Computed values

PET-OMat-S (machine-learned potential) predicts that Cs2ZnSnI6 (P4/m) has a lowest optical phonon at the zone centre (negative if imaginary) of -111.1 cm⁻¹. SevenNet-0 (machine-learned potential) predicts that O<sub>8</sub>Sr<sub>2</sub>TeW (I-4) has a lowest optical phonon at the zone centre (negative if imaginary) of 70.07 cm⁻¹. MACE-MPA-0 (machine-learned potential) predicts that ordered Hf<sub>0.5</sub>Ti<sub>0.5</sub>C (P-6m2) (remark: doubtful: it relaxed to a cell whose proportions differ from the given one's by over 8%) has a lowest optical phonon at the zone centre (negative if imaginary) of 197.7 cm⁻¹. SevenNet-0 (machine-learned potential) predicts that Ga<sub>4</sub>InN<sub>3</sub>Sb<sub>2</sub> (Cm) has a lowest optical phonon at the zone centre (negative if imaginary) of 31.66 cm⁻¹. GGA-PBE predicts that a 2D sheet of MoSeTe (ε<sub>biax</sub> = +4.8% in plane) has a lowest optical phonon at the zone centre (negative if imaginary) of 128.2 cm⁻¹. GGA-PBEsol predicts that hcp osmium (+3% (11-20) biaxial strain) has a lowest optical phonon at the zone centre (negative if imaginary) of 145.8 cm⁻¹. PET-OMat-S+D3(BJ) (machine-learned potential) gives trigonal tellurium (-1.5% (0001) biaxial strain) a lowest optical phonon at the zone centre (negative if imaginary) of 78.90 cm⁻¹. PET-OMAD-S+D3(BJ) (machine-learned potential) gives AsI<sub>4</sub>Li (C2/m) a lowest optical phonon at the zone centre (negative if imaginary) of 48.39 cm⁻¹. rVV10 gives graphite (carbon) (P6<sub>3</sub>/mmc) (biaxially strained by +3% in the (0001) plane, cell otherwise fixed) (remark: doubtful) a lowest optical phonon at the zone centre (negative if imaginary) of -47.31 cm⁻¹. GGA-PBE gives L12 Fe<sub>3</sub>Ga a lowest optical phonon at the zone centre (negative if imaginary) of 183.9 cm⁻¹. MACE-MPA-0 (machine-learned potential) gives C<sub>2</sub>TaV (P-6) a lowest optical phonon at the zone centre (negative if imaginary) of 18.41 cm⁻¹. GGA-PBE predicts that wurtzite indium arsenide (uniaxial [1-100] strain of -2%) has a lowest optical phonon at the zone centre (negative if imaginary) of 38.55 cm⁻¹. DFT-LDA predicts that SiO2 (Fd-3m) has a lowest optical phonon at the zone centre (negative if imaginary) of -82.69 cm⁻¹. PET-OMat-S (machine-learned potential) predicts that KTaO3 (Pm-3m) (-3% biaxial strain in the (001) plane) has a lowest optical phonon at the zone centre (negative if imaginary) of -178.6 cm⁻¹. PET-MAD-S 1.6 (machine-learned potential) gives Hg<sub>3</sub>Pb<sub>2</sub>Se<sub>5</sub> (I-4m2) a lowest optical phonon at the zone centre (negative if imaginary) of -32.39 cm⁻¹. PET-MAD-S 1.6 (machine-learned potential) predicts that As<sub>2</sub>GaIn<sub>2</sub>P (P3m1) has a lowest optical phonon at the zone centre (negative if imaginary) of 31.59 cm⁻¹.